Calculated properties

According to BLYP, a neutral Ti vacancy (V(Ti)) in tetragonal MgTiCu4 (No. 123) (24-atom supercell, referenced to the pure elements) (remark: doubtful: it includes the strain energy of another functional's geometry) has a defect formation enthalpy ΔH_f of 1.39 eV. At the HSE06 hybrid DFT level, a neutral In-on-Te antisite (In(Te)) (site 2 of 3) in monoclinic Ba2InTe4 (No. 11) (28-atom supercell, referenced to the pure elements) (remark: doubtful: it includes the strain energy of another functional's geometry) shows a defect formation enthalpy ΔH_f of 2.01 eV. According to r2SCAN meta-GGA, a neutral V vacancy (site 1 of 4) in V15Ru (Pm-3m) (32-atom cell, Ru-rich) has a defect formation enthalpy ΔH_f of 2.85 eV. At the r²SCAN+rVV10 level, a neutral Zr vacancy (V(Zr)) (20-fold site) in monoclinic ZrCuAl2 (No. 12) (36-atom supercell, referenced to the pure elements) (remark: doubtful: it includes the strain energy of another functional's geometry) shows a defect formation enthalpy ΔH_f of 3.47 eV. According to r²SCAN+D3(BJ)-ATM+SOC, a neutral Ta vacancy (V(Ta)) (site 2 of 2) in tetragonal ZrTa3C4 (No. 139) (32-atom supercell, referenced to the pure elements) (remark: doubtful: it includes the strain energy of another functional's geometry) has a defect formation enthalpy ΔH_f of 4.79 eV. At the HSE06 hybrid DFT level, a neutral Mn-on-Y antisite in tetragonal YMn2B2 (I4/mmm, tetragonal) (pure-element reservoirs, 25-atom supercell) (remark: doubtful: it includes the strain energy of another functional's geometry) shows a defect formation enthalpy ΔH_f of 2.15 eV. According to r2SCAN meta-GGA, a neutral La-on-Zn antisite (La(Zn)) in tetragonal LaZnGa3 (No. 107) (25-atom supercell, referenced to the pure elements) has a defect formation enthalpy ΔH_f of 2.69 eV. At the r2SCAN meta-GGA level, a neutral Al vacancy (V(Al)) (site 4 of 5) in tetragonal Ca2AgAl7 (No. 99) (40-atom supercell, referenced to the pure elements) shows a defect formation enthalpy ΔH_f of 1.52 eV. At the PBEsol+D3(BJ) level, a neutral interstitial H atom (H(i)) in orthorhombic RbKAuP (No. 40) (32-atom supercell, referenced to the pure elements) (remark: doubtful: it includes the strain energy of another functional's geometry) shows a defect formation enthalpy ΔH_f of 0.74 eV. According to HSE06 hybrid DFT, a neutral Co vacancy (V(Co)) (site 1 of 5) in orthorhombic Co7Ni5 (No. 25) (supercell size: 36 atoms, chemical potential limit: Ni-rich) (remark: doubtful: it includes the strain energy of another functional's geometry) has a defect formation enthalpy ΔH_f of 0.46 eV. According to r2SCAN meta-GGA, a neutral interstitial H atom (H(i)) in hexagonal CsNiBr3 (No. 194) (30-atom supercell, referenced to the pure elements) has a defect formation enthalpy ΔH_f of 1.08 eV. At the HSE06 hybrid DFT level, a neutral Co-on-Nb antisite (Co(Nb)) (next to 3 Co, 9 Cu, 1 Nb and 3 Ta) in monoclinic TaNbCo2Cu2 (No. 8) (36-atom supercell, referenced to the pure elements) (remark: doubtful: it includes the strain energy of another functional's geometry) shows a defect formation enthalpy ΔH_f of -0.25 eV.